Compound & System & Method & Remark & Reaction energy of filling the O vacancy (negative if favourable) (from ½Cl2, charge 0 when empty and +1 when filled, Fermi level at the conduction band minimum) [eV] & Reaction energy of filling the O vacancy (negative if favourable) (from ½Cl2, charge +2 when empty and +1 when filled, Fermi level at the conduction band minimum) [eV] \\
\hline
Cl on O's site in amorphous In-Ga-Zn oxide (In:Ga:Zn = 2:1:2) & at an O site originally bonded to Zn at 2.01 Å, In at 2.08 Å, In at 2.19 Å, In at 2.24 Å & HSE06 & a learned potential made the glass; not checked against measurements; one site in one model & -1.31 & -2.62 \\
chlorine-on-oxygen substitutional defect in InGaZnO₄ (amorphous, low density, 5.24 g/cm³) & at an O site originally bonded to Ga at 1.82 Å, Zn at 1.90 Å, In at 2.11 Å & r²SCAN & a learned potential made the glass; not checked against measurements; one site in one model & -2.30 & -2.82 \\